Computed values

gaseous GeMe2 (name: dimethylgermanium) was studied in binary-encounter-Bethe (BEB) theory on Hartree-Fock orbitals with an ωB97M-V threshold (remark: not checked against measurements; a structure keeps a stray imaginary mode), where its total electron-impact ionization cross section at 70 eV equals 10.0 Å², its total electron-impact ionization cross section at 100 eV equals 9.42 Å², its total electron-impact ionization cross section at 200 eV equals 7.11 Å², its total electron-impact ionization cross section at 500 eV equals 4.02 Å² and its total electron-impact ionization cross section at 1000 eV equals 2.40 Å².
Within PBEsol ΔSCF on r2SCAN+rVV10 geometries, a surface O atom (bonded to H and 2 Zn, and to Si of the adsorbate; 1.7 Å below the adsorbate-free surface's top heavy atom) beside intact adsorbed SiCl4 on amorphous InGaZnO4 with 6.9 OH groups/nm² (coverage 0.86 × 10¹⁴ cm⁻²) (remark: its lab check passed, but had no case like this; one small patch, and a learned potential made the glass; the surface is metastable, as it has a lower form; at best metastable, as a reacted form is lower) is found to have a core-level O 1s binding energy (from the vacuum level of the adsorbate-free surface, calibrated to one measured line) of 537.41 eV and a core-level O 1s binding-energy shift (relative to the substrate's own line) of 2.76 eV.
the gas-phase DEA reaction CoCl(NH2) + e⁻ → Co(NH2)⁻ + Cl was studied in CCSD(T)//ωB97X-D3(BJ) (remark: not checked against measurements), where its thermochemical threshold energy at 0 K equals 3.54 eV.
Within r2SCAN+rVV10, an unsupported (001) nanosheet comprising 6 cationic layers of orthorhombic Pca21-HfO2 (polar axis along c, NH substituted for O, 2 per face per 26 Å² cell, face polarity as cut) (remark: not checked against measurements; the film left that phase as it relaxed, and what it became depends on the search) is found to have a mean bond length of N bound to 4 cations (at the polarization's negative face) of 2.16 Å, a mean Bader charge of N bound to 4 cations (at the polarization's negative face) of -1.71 e, a mean bond length of NH2 bound to 2 cations (at the polarization's negative face) of 2.33 Å, a mean Bader charge of NH2 bound to 2 cations (at the polarization's negative face) of -0.65 e, a mean bond length of O bound to 2 cations (at the polarization's negative face) of 2.03 Å and a mean Bader charge of O bound to 2 cations (at the polarization's negative face) of -1.32 e.
Within DFT (r2SCAN), interfacial Cu in the Mo(110)/Al2O3(0001) coincidence interface (alpha polymorph of Al2O3, Al-terminated) (Γ = 1/0.77 atoms/nm², 11:4 interface supercell, twisted by 7.1°, Al2O3 lattice strained 2.4% and -3.9%) (remark: not checked against measurements; an idealized interface, with no sites tried inside the Al2O3; the cell's two interfaces act on each other across the thin layer) is found to have a segregation energy from a substitutional site in bulk Mo (negative if bound) (most stable site) of -1.49 eV.
Within RPBE, the hcp Ru(0001) / 7 S atoms per nm² / hcp Ru(0001) junction (listed from the bottom up, close-packed rows parallel) (remark: the same calculation in r2SCAN missed its lab check; an idealized interface; the parted faces rebuild; a lower structure may exist) is found to have a work of separation (at the weakest cut) of 2.20 J/m².
The reaction O-H* + HfCl4 → O-HfCl3* + HCl at a full inhibitor layer of HCOOH (bound by HCOOH + OH* → CHO2* + H2O; 4.1 per nm²), less one molecule per cell, on amorphous SiO2 with 4.1 OH/nm² (1.45 nm² supercell) was studied in HSE06-D3(BJ)//r2SCAN+rVV10 (remark: not checked against measurements; one patch of a glass that a learned potential made; the slab has a lower form), where its transition-state energy (relative to the separated reactants) equals -0.37 eV, its activation barrier (from the adsorbed state) equals 0.70 eV, its shift of the transition-state energy by the inhibitor (inhibited less uninhibited surface, each at its best site) equals 0.36 eV, its reaction energy (from the separated reactants to the adsorbed products) equals -0.72 eV and its reaction energy (from the separated reactants to the separated products) equals -0.34 eV.
a single Ru adatom on Co(0001) with Sb in a quarter of its top layer was studied in transition-state theory on RPBE (remark: not checked against measurements; the adatom is metastable, as it's lower once it enters or rearranges the surface; the added element's arrangement is assumed), where its rate per path of hopping in the easiest direction (25 °C) equals 590000 s⁻¹, its rate per path of hopping in the easiest direction (100 °C) equals 1.1e+07 s⁻¹, its rate per path of hopping in the easiest direction (250 °C) equals 3.3e+08 s⁻¹ and its rate per path of hopping in the easiest direction (400 °C) equals 2.2e+09 s⁻¹.
Within DFT (r2SCAN), D019 Al3Y(0001) with one adsorbed H atom per cell (surface area per cell: 137 Å²) (remark: not checked against measurements) is found to have a fraction of reflected electrons that keep their in-plane wavevector of 0.70 and a fraction of electrons reflected into another band of 0.29.
Within harmonic transition-state theory on r2SCAN+rVV10//rev-vdW-DF2, loss of one H atom from adsorbed CH2OH to the surface, forming HCHO* and H*, on Si-terminated Mo5Si3(110) (remark: the same calculation in rev-vdW-DF2 missed its lab check on barriers) is found to have a log10 of the forward rate constant in s⁻¹ (200 °C) of 5.9, a log10 of the forward rate constant in s⁻¹ (300 °C) of 7.1, a log10 of the forward rate constant in s⁻¹ (400 °C) of 8.0 and a log10 of the backward rate constant in s⁻¹ (300 °C, per site at unit coverages) of -2.4.
A surface Mo atom (bonded to 10 Mo, and to Cl and Ta of the adsorbate; 0.1 Å above the adsorbate-free surface's top heavy atom; one of 2 alike) beside the adsorbed product of the step TaCl5 → TaCl4* + Cl* on bare (110)-oriented molybdenum surface (coverage 0.89 × 10¹⁴ cm⁻²) was studied in r2SCAN ΔSCF on r2SCAN+rVV10 geometries (remark: its lab check passed, but had no case like this; the product may have lower forms), where its core-level Mo 3d5/2 binding energy (from the Fermi level, calibrated to one measured line) equals 227.87 eV, its core-level Mo 3d5/2 binding-energy shift (relative to the substrate's own line) equals -0.03 eV, its initial-state part of the Mo 3d5/2 shift (relative to the substrate's own line) equals 0.12 eV and its final-state (screening) part of the Mo 3d5/2 shift (relative to the substrate's own line) equals -0.15 eV.
P on Si's site next to P on Si's site in beta-Si3N4 (P63/m) (charge -1, spin 1/2, about C1 symmetry, nucleus: P with 2 N at 1.73 to 1.76 Å, part of the defect and with the most spin) was studied in hybrid DFT (HSE06) (remark: this charge is never the stable one; the isotropic part lacks core polarization), where its isotropic ³¹P hyperfine coupling a equals 328 MHz and its axial ³¹P hyperfine coupling b (A∥ = a + 2b) equals 263 MHz.
Within transition-state theory on CCSD(T)//PBE0-D3(BJ), the gas-phase reaction VMe4 + H2O → VMe3(OH) + CH4 (remark: not checked against measurements; the barrier from the reactants' complex may be much higher) is found to have a log10 of the rate per molecule in s⁻¹ under 100 Pa of the co-reactant (200 °C) of -0.7, a log10 of the rate per molecule in s⁻¹ under 100 Pa of the co-reactant (300 °C) of -0.2 and a log10 of the rate per molecule in s⁻¹ under 100 Pa of the co-reactant (400 °C) of 0.1.
Within harmonic transition-state theory on rev-vdW-DF2, the reaction SiI* → I* + Si* on Si-terminated hexagonal MoSi2(10-11) (remark: this method missed its lab check on barriers; the barrier may be too low, as DFT didn't follow the whole path) is found to have a log10 of the forward rate constant in s⁻¹ (200 °C) of 8.5, a log10 of the forward rate constant in s⁻¹ (300 °C) of 9.2 and a log10 of the forward rate constant in s⁻¹ (400 °C) of 9.7.
A substitutional Bi dopant (BiSi) in diamond cubic elemental silicon (Fd-3m) (μ_tot(q = +1) = 0 μB, μ_tot(q = 0) = 1 μB) was studied in HISS + one-dimensional multiphonon theory with HSE06 coupling (remark: depends on the cell's size; such values missed their lab check badly, and real capture can be far faster), where its direct multiphonon capture cross-section at 300 K (electron capture at charge +1) equals 1.2e-14 cm².
Within r2SCAN ΔSCF on r2SCAN+rVV10 geometries, an N atom (bonded to 2 C and Hf) of intact adsorbed Hf(NMe2)4 on clean MgO(100) surface (coverage 0.71 × 10¹⁴ cm⁻²) (remark: not checked against measurements) is found to have a core-level N 1s binding-energy shift (relative to N bonded to 2 C and Hf in gaseous Hf(NMe2)4) of -1.03 eV, an initial-state part of the N 1s shift (relative to N bonded to 2 C and Hf in gaseous Hf(NMe2)4) of -0.29 eV and a final-state (screening) part of the N 1s shift (relative to N bonded to 2 C and Hf in gaseous Hf(NMe2)4) of -0.74 eV.